Simulation summary

Pca2_1 ZrO2(111) ferroelectric capacitor with V-terminated VN(111) electrodes under short-circuit boundary conditions, 6 cation planes thick, rock-salt VN strained to fit the film, abrupt single-domain model, polarization counted from cubic fluorite, at the interface that the polarization points toward / r2SCAN+rVV10 (remark: not checked against measurements; the electrode is strained by up to 6.5%; an electrode reconstructed; the film became distorted at an interface) / areal density of contacts from the film's O to the electrode's V 17.5 per nm² / shortest length of contacts from the film's O to the electrode's V 2.03 Å / mean length of contacts from the film's O to the electrode's V 2.15 Å / areal density of contacts from the film's Zr to the electrode's V 37.2 per nm² / shortest length of contacts from the film's Zr to the electrode's V 2.68 Å / mean length of contacts from the film's Zr to the electrode's V 3.26 Å
a shorted capacitor of tetragonal (P4mm) PbTiO3 (001) between V(001) electrodes, 17 cation planes thick, ending in PbO, bcc V strained to fit the film, abrupt single-domain model, at the interface that the polarization points away from / r2SCAN+rVV10 (remark: not checked against measurements; the electrode is strained by up to 7.9%) / areal density of contacts from the film's O to the electrode's V 6.6 per nm² / shortest length of contacts from the film's O to the electrode's V 1.75 Å / mean length of contacts from the film's O to the electrode's V 1.75 Å / areal density of contacts from the film's Pb to the electrode's V 33.2 per nm² / shortest length of contacts from the film's Pb to the electrode's V 2.80 Å / mean length of contacts from the film's Pb to the electrode's V 3.39 Å
short-circuited SrVO3/PbZr0.5Ti0.5O3/SrVO3 (001) capacitor with a tetragonal P4mm film and VO2-terminated electrodes, 17 cation planes thick, ending in PbO, ordered alloy, cubic perovskite SrVO3 strained to fit the film, abrupt single-domain model, at the interface that the polarization points toward / r2SCAN+rVV10 (remark: not checked against measurements) / areal density of contacts from the film's O to the electrode's V 6.3 per nm² / shortest length of contacts from the film's O to the electrode's V 2.01 Å / mean length of contacts from the film's O to the electrode's V 2.07 Å / areal density of contacts from the film's Pb to the electrode's O 25.2 per nm² / shortest length of contacts from the film's Pb to the electrode's O 2.54 Å / mean length of contacts from the film's Pb to the electrode's O 2.54 Å
short-circuited SrVO3(001)/ZrO2(001)/SrVO3(001) capacitor with a polar Pca2_1 film and VO2-terminated electrodes, 8 cation planes thick, cubic perovskite SrVO3 strained to fit the film, abrupt single-domain model, polarization counted from cubic fluorite, at the interface that the polarization points toward / r2SCAN+rVV10 (remark: not checked against measurements; the electrode is strained by up to 6.3%; an electrode reconstructed) / areal density of contacts from the film's O to the electrode's V 7.5 per nm² / shortest length of contacts from the film's O to the electrode's V 2.03 Å / mean length of contacts from the film's O to the electrode's V 2.03 Å / areal density of contacts from the film's Zr to the electrode's O 22.5 per nm² / shortest length of contacts from the film's Zr to the electrode's O 2.27 Å / mean length of contacts from the film's Zr to the electrode's O 2.37 Å
t-BaTiO3(001) (space group P4mm) between VN(001) electrodes in short circuit, 17 cation planes thick, ending in BaO, rock-salt VN strained to fit the film, abrupt single-domain model, at the interface that the polarization points away from / r2SCAN+rVV10 (remark: not checked against measurements) / areal density of contacts from the film's O to the electrode's V 6.4 per nm² / shortest length of contacts from the film's O to the electrode's V 1.79 Å / mean length of contacts from the film's O to the electrode's V 1.79 Å / areal density of contacts from the film's Ba to the electrode's V 31.8 per nm² / shortest length of contacts from the film's Ba to the electrode's V 3.11 Å / mean length of contacts from the film's Ba to the electrode's V 3.57 Å
Pca2_1 HfO2(111) ferroelectric capacitor with V-terminated VN(111) electrodes under short-circuit boundary conditions, 6 cation planes thick, rock-salt VN strained to fit the film, abrupt single-domain model, polarization counted from cubic fluorite, at the interface that the polarization points away from / r2SCAN+rVV10 (remark: not checked against measurements; the electrode is strained by up to 7.3%; an electrode reconstructed) / areal density of contacts from the film's O to the electrode's V 22.3 per nm² / shortest length of contacts from the film's O to the electrode's V 2.07 Å / mean length of contacts from the film's O to the electrode's V 2.18 Å / areal density of contacts from the film's Hf to the electrode's V 35.7 per nm² / shortest length of contacts from the film's Hf to the electrode's V 2.75 Å / mean length of contacts from the film's Hf to the electrode's V 3.29 Å
a shorted capacitor of polar (Pca21) HfO2 (001) between V(110) electrodes, 8 cation planes thick, bcc V strained to fit the film, abrupt single-domain model, polarization counted from cubic fluorite, at the interface that the polarization points away from / r2SCAN+rVV10 (remark: not checked against measurements) / areal density of contacts from the film's O to the electrode's V 22.9 per nm² / shortest length of contacts from the film's O to the electrode's V 1.98 Å / mean length of contacts from the film's O to the electrode's V 2.08 Å / areal density of contacts from the film's Hf to the electrode's V 33.1 per nm² / shortest length of contacts from the film's Hf to the electrode's V 2.75 Å / mean length of contacts from the film's Hf to the electrode's V 3.43 Å